Computed values

We ran r²SCAN+U on Ti$_4$Ba$_3$O$_9$ (C2) (remark: not an altermagnet) and found that its spin polarisation of the current along its most favourable direction is 0.00 %, its maximal altermagnetic spin-splitting energy is 0.00 eV and its average altermagnetic (AM) splitting of opposite-spin bands is 0.000 eV.
When MnFeGe (P-3m1) is calculated with r²SCAN, the largest atomic magnetic moment is 3.74 μB, the magnetisation μ$_{0M}$ is 0.50 T, the absolute value of the spin polarization at E$_F$ is 23 % and the energy by which FM order is favored over the best competing order is -26.2 meV per magnetic atom.
When the (010) surface of Ba2Fe3IrAs4 (C222) is calculated with r²SCAN, the electron work function is 1.4 eV.
We ran r²SCAN on Fe$_6$Ca$_2$SrAs$_6$ (C2/m) and found that its total magnetic moment per atom is 0.0 μB per atom.
We ran r²SCAN on Mg$_3$GePo$_4$ (Pm$\bar{3}$m) and found that its average volume per atom is 29 A^3/atom.
We ran r²SCAN on magnesium scandium sulfide (Cm) and found that its E$_f$ is -2.0 eV atom⁻¹.
We ran r²SCAN on Ga8C (P21) and found that its total magnetic moment per atom is 0.0 μB per atom.
When ordered MnHg$_{0.5}$Cd$_{0.5}$ (Fm$\bar{3}$m) is calculated with r²SCAN, the total magnetic moment per atom is 0.0 μB per atom.
When FeScAlCrTe6 (Cm) is calculated with r²SCAN+rVV10, the average volume per atom is 29 A^3/atom.
We ran r²SCAN on the (5-3-22) surface of LaAl7V6O18 (R-3) and found that its specific surface energy is 1.1 J/m2.
We ran r²SCAN on a (010)-oriented MnW$_2$B$_2$ surface (Cmmm) and found that its electron work function is 4.6 eV.
When Rb4Ho4TcGe (P-1) is calculated with r²SCAN, the volumetric mass density is 2.81 g/cm³, the decomposition energy (negative if stable) is 126 meV/atom and the density of states at the Fermi energy is 0.69 per eV per atom.
When SnAu$_2$Rb$_2$ (Fdd2) is calculated with r²SCAN, the volumetric mass density is 6.64 g/cm³, the decomposition energy (negative if stable) is -31 meV/atom and the crystal binding energy relative to isolated atoms is 2.71 eV atom⁻¹.
When Fe$_3$Ti$_2$Si (P6$_3$/mmc) is calculated with r²SCAN, the average volume per atom is 13 A^3/atom.
We ran r²SCAN on CuNb$_5$B$_3$ (Pm) and found that its average volume per atom is 13 A^3/atom.
We ran r²SCAN on GaFe$_2$Y$_2$Ge$_2$Si (Amm2) and found that its modulus of rigidity (G) is 59 GPa and its elastic modulus is 149 GPa.
We ran r²SCAN on Ti2Nb3C (P-1) and found that its volumetric mass density is 6.88 g/cm³, its decomposition energy (negative if stable) is 39 meV/atom, its crystal binding energy relative to isolated atoms is 6.38 eV atom⁻¹ and its density of states at the Fermi energy is 0.95 per eV per atom.
We ran r²SCAN on ZrSc$_4$N$_2$ (P$\bar{3}$m1) and found that its volumetric mass density is 4.19 g/cm³, its decomposition energy (negative if stable) is 26 meV/atom, its crystal binding energy relative to isolated atoms is 5.72 eV atom⁻¹ and its density of states at the Fermi energy is 0.50 per eV per atom.
When SnNiMg$_2$ (F$\bar{4}$3m) is calculated with r²SCAN+rVV10, the volumetric mass density is 5.49 g/cm³, the crystal binding energy relative to isolated atoms is 3.04 eV atom⁻¹ and the density of states at the Fermi energy is 0.331 per eV per atom.
When Pd$_4$Co$_3$B$_3$ (P6$_3$mc) is calculated with r²SCAN, the E$_f$ is -0.1 eV atom⁻¹.
We ran r²SCAN+rVV10 on TaIrO$_5$ (P2$_1$/c) and found that its average volume per atom is 11 A^3/atom.
When GaMn$_4$V$_3$ (R3) is calculated with r²SCAN, the modulus of rigidity (G) is 78 GPa and the elastic modulus is 180 GPa.
We ran r²SCAN on Co$_2$CaB$_2$N (I4/mmm) and found that its total magnetic moment per atom is 0.0 μB per atom.
When Ga$_2$MoSi (P1) is calculated with r²SCAN, the total magnetic moment per atom is 0.0 μB per atom.